{"compound": "Si-doped InP (F-43m, 7.3×10²⁰ cm⁻³, 3.7% of In sites substituted)", "system": "periodic array of neutral dopants, at the undoped r2SCAN+rVV10 lattice, no spin-orbit coupling", "method": "TASK on r2SCAN geometries", "remark": "not checked against measurements; the sampled k-points may miss some valleys", "height of the Fermi level above the conduction band bottom in the undoped crystal with the same free-electron density and a uniform neutralising background [eV]": 0.760}
{"compound": "heavily tellurium-doped 3C-SiC (F-43m, doping concentration 1.5×10²¹ cm⁻³, 3.12% Si-site substitution)", "system": "periodic array of neutral dopants, at the undoped r2SCAN lattice, site symmetry -43m, no spin-orbit coupling", "method": "DFT (r2SCAN)", "remark": "not checked against measurements; another form is close in energy, and other methods may prefer it", "height of the Fermi level above the conduction band bottom in the undoped crystal with the same free-electron density and a uniform neutralising background [eV]": 0.963}
{"compound": "InGaZnO4 (R3m) with Sn on 11.1% of the Ga sites (1.4×10²¹ cm⁻³)", "system": "crystal with Ga and Zn in separate layers, periodic array of neutral dopants, at the undoped r2SCAN lattice, no spin-orbit coupling", "method": "DFT (r2SCAN)", "remark": "not checked against measurements", "Fermi level position above the conduction band edge of the undoped host in the rigid-band approximation (RBA) at the same electron count [eV]": 1.338, "density of states at the Fermi energy for a rigid-band model of the pristine host with equal electron density [per eV per cm³]": 2.1e+21}
{"compound": "Sn-doped InGaZnO4 (R3m, 11.1% of In sites substituted, 1.4×10²¹ cm⁻³)", "system": "crystal with Ga and Zn in separate layers, periodic array of neutral dopants, at the undoped r2SCAN lattice, no spin-orbit coupling", "method": "HSE06 on r2SCAN geometries", "remark": "not checked against measurements", "E_F − E_C [eV]": 1.359}
{"compound": "InGaZnO4 (R3m) with Ge on 25% of the Ga sites (3.1×10²¹ cm⁻³)", "system": "crystal with Ga and Zn in separate layers, periodic array of neutral dopants, at the undoped r2SCAN lattice, no spin-orbit coupling", "method": "HSE06 on r2SCAN geometries", "remark": "not checked against measurements; the Fermi level is uncertain", "E_F − E_C [eV]": 2.076}
{"compound": "Ta-doped InGaZnO4 (R3m, 25% of Ga sites substituted, 3.1×10²¹ cm⁻³)", "system": "crystal with Ga and Zn in separate layers, periodic array of neutral dopants, at the undoped r2SCAN lattice, no spin-orbit coupling", "method": "DFT (r2SCAN)", "remark": "not checked against measurements; dopant states pin the Fermi level, so the carrier count is an estimate", "Fermi level position above the conduction band edge of the undoped host in the rigid-band approximation (RBA) at the same electron count [eV]": 2.204, "density of states at the Fermi energy for a rigid-band model of the pristine host with equal electron density [per eV per cm³]": 3.9e+21}
{"compound": "In2O3 (Ia-3) with H on 2.08% of the O sites (9.5×10²⁰ cm⁻³)", "system": "periodic array of neutral dopants, at the undoped r2SCAN lattice, no spin-orbit coupling", "method": "HSE06 on r2SCAN geometries", "remark": "not checked against measurements", "height of the Fermi level above the conduction band bottom in the undoped crystal with the same free-electron density and a uniform neutralising background [eV]": 1.230}
{"compound": "silicon-doped β-Ga2O3 (C2/m) at a doping level of 9.5×10²⁰ cm⁻³ (2.5% of the gallium sites)", "system": "periodic array of neutral dopants, site beside 4 O, at the undoped r2SCAN lattice, no spin-orbit coupling", "method": "LAK on r2SCAN geometries", "remark": "not checked against measurements", "height of the Fermi level above the conduction band bottom in the undoped crystal with the same free-electron density and a uniform neutralising background [eV]": 1.026}
{"compound": "Te-doped Si (Fd-3m, 3.12 at.% substitutional Te, 1.5×10²¹ cm⁻³)", "system": "periodic array of neutral dopants, at the undoped r2SCAN lattice, no spin-orbit coupling", "method": "TASK on r2SCAN geometries", "remark": "not checked against measurements", "E_F − E_C [eV]": 0.565}
{"compound": "GaN (space group P63mc) with 2.08% S occupancy of the N sites (9.2×10²⁰ S atoms per cm³)", "system": "periodic array of neutral dopants, at the undoped r2SCAN lattice, no spin-orbit coupling", "method": "HSE06 on r2SCAN geometries", "remark": "not checked against measurements", "height of the Fermi level above the conduction band bottom in the undoped crystal with the same free-electron density and a uniform neutralising background [eV]": 1.187}
{"compound": "InGaZnO4 (R3m) with W on 6.25% of the In sites (7.7×10²⁰ cm⁻³)", "system": "crystal with Ga and Zn in separate layers, periodic array of neutral dopants, at the undoped r2SCAN lattice, site symmetry 3m, no spin-orbit coupling", "method": "DFT (r2SCAN)", "remark": "not checked against measurements; dopant states pin the Fermi level, so the carrier count is an estimate", "Fermi level position above the conduction band edge of the undoped host in the rigid-band approximation (RBA) at the same electron count [eV]": 0.719, "density of states at the Fermi energy for a rigid-band model of the pristine host with equal electron density [per eV per cm³]": 1e+21}
{"compound": "heavily Si-doped In2O3 (Ia-3) with 3.12% substitution on the In sublattice (9.5×10²⁰ cm⁻³)", "system": "periodic array of neutral dopants, site beside 6 O, at the undoped r2SCAN lattice, site symmetry -3, no spin-orbit coupling", "method": "LAK on r2SCAN geometries", "remark": "not checked against measurements; another form is close in energy, and other methods may prefer it", "Fermi level position above the conduction band edge of the undoped host in the rigid-band approximation (RBA) at the same electron count [eV]": 1.172, "density of states at the Fermi energy for a rigid-band model of the pristine host with equal electron density [per eV per cm³]": 1.6e+21}
{"compound": "Y-substituted ZnO (P63mc, Zn-site dopant fraction 2.78%, dopant concentration 1.2×10²¹ cm⁻³)", "system": "periodic array of neutral dopants, at the undoped r2SCAN lattice, no spin-orbit coupling", "method": "HSE06 on r2SCAN geometries", "remark": "not checked against measurements", "E_F − E_C [eV]": 1.192}
{"compound": "heavily arsenic-doped 3C-SiC (F-43m, doping concentration 1.5×10²¹ cm⁻³, 3.12% C-site substitution)", "system": "periodic array of neutral dopants, at the undoped r2SCAN lattice, no spin-orbit coupling", "method": "HSE06 on r2SCAN geometries", "remark": "not checked against measurements", "Fermi level position above the conduction band edge of the undoped host in the rigid-band approximation (RBA) at the same electron count [eV]": 0.658, "density of states at the Fermi energy for a rigid-band model of the pristine host with equal electron density [per eV per cm³]": 3.9e+21}
{"compound": "InGaZnO4 (R3m) with Si on 11.1% of the Zn sites (1.4×10²¹ cm⁻³)", "system": "crystal with Ga and Zn in separate layers, periodic array of neutral dopants, at the undoped r2SCAN lattice, no spin-orbit coupling", "method": "TASK on r2SCAN geometries", "remark": "not checked against measurements", "Fermi level position above the conduction band edge of the undoped host in the rigid-band approximation (RBA) at the same electron count [eV]": 1.793, "density of states at the Fermi energy for a rigid-band model of the pristine host with equal electron density [per eV per cm³]": 3.1e+21}
{"compound": "GaN (space group P63mc) with 2.08% Sn occupancy of the Ga sites (9.2×10²⁰ Sn atoms per cm³)", "system": "periodic array of neutral dopants, at the undoped r2SCAN lattice, no spin-orbit coupling", "method": "TASK on r2SCAN geometries", "remark": "not checked against measurements", "Fermi level position above the conduction band edge of the undoped host in the rigid-band approximation (RBA) at the same electron count [eV]": 1.155, "density of states at the Fermi energy for a rigid-band model of the pristine host with equal electron density [per eV per cm³]": 1.6e+21}